Zr6MnSn2 (P-62m), neutral Zr vacancy (14-fold site), 27-atom cell by PBEsol → DOS within ~0.4 eV of E_F 1.006 states/eV per atom
Mg5PdZn2 (Fmmm, #69) by r2SCAN+SOC → DOS within ~0.4 eV of E_F 0.292 states/eV per atom
La6As2SeS3 (C2/m, #12), neutral vacant La site (Va_{La}) (next to 2 As, 3 S and 1 Se), 36-atom supercell by r2SCAN → DOS within ~0.4 eV of E_F 0.380 states/eV per atom
Sc3Ni7B2 (C2/m), neutral Ni vacancy (12-fold site), 36-atom cell by HSE06 → DOS within ~0.4 eV of E_F 0.383 states/eV per atom
Y4AuCu2Zn (R-3m) by HSEsol → DOS within ~0.4 eV of E_F 0.554 states/eV per atom
YSc2PtGa3Ge2 (Amm2) by PBEsol → DOS within ~0.4 eV of E_F 0.446 states/eV per atom
Hf3ZrO (P1, #1), neutral vacant Zr site (Va_{Zr}) (12-fold site), 30-atom supercell by r2SCAN → DOS within ~0.4 eV of E_F 0.569 states/eV per atom
AgCuSb (P4/nmm, #129), Si incorporated on the Sb sublattice (Si_{Sb}), 1 out of 8 by r2SCAN+SOC → DOS within ~0.4 eV of E_F 0.316 states/eV per atom